Fe5NiSi2 (space group P-4m2) by SevenNet-l3i5 (machine-learned potential) => bulk modulus 214 GPa
As2CuZr2 (space group P6_3/mmc) by PBEsol => lowest optical phonon at the zone centre (negative if imaginary) 76.98 cm⁻¹
In2GaAlO6 (space group Cm), -0.5% biaxial strain in the (010) plane by r2SCAN => energy relative to the unstrained cell 0.681 meV/atom, mean in-plane stress, positive in tension -1.570 GPa
Ti4Mn3Ru (space group Pmmm) by MVS (remark: doubtful) => density of states within about 0.2 eV of the Fermi level 0.746 states/eV per atom, spin polarisation near the Fermi level -59.19 %, largest spin moment on one atom 2.177 μB